{"formula": "GaCuCl4", "sg": "P2/m", "xc": "r2SCAN+D3(BJ)", "remark": "doubtful", "directionally averaged hole effective mass (harmonic mean) [m_e]": 5.235}
{"formula": "ZnGaInO4", "sg": "R3m", "case": "-0.75% biaxial strain parallel to (0001)", "xc": "PBE+D3(BJ)", "directionally averaged hole effective mass (harmonic mean) [m_e]": 0.981, "total energy per atom referenced to zero strain [meV per atom]": 1.119, "mean biaxial stress (tension positive) [GPa]": -1.999}
{"formula": "Sc3LaO6", "sg": "P3m1", "case": "lattice parameters set to LaY3O6 values", "xc": "GGA-PBEsol", "directionally averaged hole effective mass (harmonic mean) [m_e]": 4.188}
{"formula": "GeSc4Te7", "sg": "P-3m1", "xc": "rev-vdW-DF2", "directionally averaged hole effective mass (harmonic mean) [m_e]": 0.373}
{"formula": "HfSnS4", "sg": "P-3m1", "case": "at 2 GPa", "xc": "LDA+SOC", "directionally averaged hole effective mass (harmonic mean) [m_e]": 0.540}
{"formula": "Li6NBr3", "sg": "I4/m", "case": "-4.5% uniaxial strain parallel to [100]", "xc": "GGA-PBE", "remark": "doubtful", "directionally averaged hole effective mass (harmonic mean) [m_e]": 2.302}
{"formula": "tetragonal zircon VBiO4", "sg": "I4_1/amd", "case": "+2.4% uniaxial strain parallel to [110]", "xc": "GLLB-SC", "directionally averaged hole effective mass (harmonic mean) [m_e]": 0.909}
{"formula": "anatase-type SnO2", "sg": "I4_1/amd", "case": "-4.5% biaxial strain parallel to (100)", "xc": "GGA-PBEsol", "remark": "doubtful", "directionally averaged hole effective mass (harmonic mean) [m_e]": 2.290}
{"formula": "TiSiO4", "sg": "F-43m", "case": "pressurized to 5 GPa", "xc": "GGA-PBE", "remark": "doubtful", "directionally averaged hole effective mass (harmonic mean) [m_e]": 1.639}
{"formula": "ordered Cs0.5Rb0.5Ag2I3", "sg": "Amm2", "case": "+1.2% uniaxial strain parallel to [010]", "xc": "GGA-PBEsol", "directionally averaged hole effective mass (harmonic mean) [m_e]": 0.722, "total energy per atom referenced to zero strain [meV per atom]": 0.175, "uniaxial stress σ (positive in tension) [GPa]": 0.127}
{"formula": "NiKNaF4", "sg": "I4mm", "xc": "vdW-DF", "directionally averaged hole effective mass (harmonic mean) [m_e]": 1.278, "largest single-site spin moment (m_max) [μB]": 1.707}
{"formula": "Pb3F5I", "sg": "Cmc2_1", "case": "applied [010]–[100] shear of +2.4%", "xc": "r²SCAN", "directionally averaged hole effective mass (harmonic mean) [m_e]": 1.519, "total energy per atom referenced to zero strain [meV per atom]": 0.097, "shear stress τ [GPa]": 0.132}